{"compound": "tetragonal BaTiO3(001) thin film (space group P4mm) with platinum (001) top and bottom electrodes shorted together", "system": "21 cation planes thick, ending in TiO2, fcc Pt strained to fit the film, abrupt single-domain model", "method": "RPBE on r2SCAN+rVV10 geometries", "remark": "the same calculation in HSE06 missed its lab check; carriers spilled into the film in r2SCAN+rVV10, so barriers and fields reflect a pinned band edge, not the interface", "electron barrier (interface that the polarization points away from) [eV]": 0.28, "electron barrier (interface that the polarization points toward) [eV]": -0.25, "hole barrier (interface that the polarization points away from) [eV]": 1.61, "hole barrier (interface that the polarization points toward) [eV]": 2.15}
{"compound": "gas-phase dissociative ionization e⁻ + SnMeI → SnI⁺ + CH3 + 2 e⁻", "method": "PBE0-D3(BJ)//ωB97X-D3(BJ)", "remark": "not checked against measurements", "thermochemical threshold energy at 0 K [eV]": 9.26}